Task: estimate the LDA result for CuPt-ordered GaInSb₂.
Answer: lattice constant a 4.418 Å, lattice constant c 21.72 Å, density 5.808 g/cm³, mean distance to the nearest neighbour 2.665 Å and mean distance from In to its 4 nearest neighbours 2.758 Å

Q: What does PBEsol give for fluorite-type PtGa₂?
A: The lattice constant a is 5.918 Å, the density is 10.72 g/cm³, the mean distance to the nearest neighbour is 2.563 Å and the mean distance from Ga to its 4 nearest neighbours is 2.563 Å.
In the lab, PtGa2 (Fm-3m) shows a = 5.92 Å (fluorite, 298 K).